{"formula": "hafnium silicate", "sg": "I4₁/amd, No. 141", "case": "O monovacancy (V(O)), charge 0", "xc": "DFT (r2SCAN)", "remark": "such values missed their lab check", "initial-state O 1s ΔBE referenced to the defect-free host (1 atom, distance to defect center 2.4 Å, algebraic minimum over 2 nonequivalent sites at that distance) [eV]": -0.14, "initial-state O 1s core-level binding energy shift relative to the pristine crystal for an atom 2.4 Å from the defect center (higher value of 2 inequivalent site types at that distance) [eV]": 0.30, "initial-state E_B(defective) − E_B(pristine) for O 1s, averaged over 2 atoms 2.7 Å from the defect center [eV]": -0.26, "O 1s BE(defective) − BE(pristine), initial state only, 2-atom mean for the lower-valued of 2 kinds of site at 2.8 Å from the defect centre [eV]": 0.04, "initial-state ΔE_B(O 1s) w.r.t. perfect crystal (avg. of 2 atoms at r = 2.8 Å from defect center, higher-valued of 2 site types at this r) [eV]": 0.13, "initial-state E_B(defective) − E_B(pristine) for O 1s, averaged over 2 atoms 3.0 Å from the defect center [eV]": 0.06}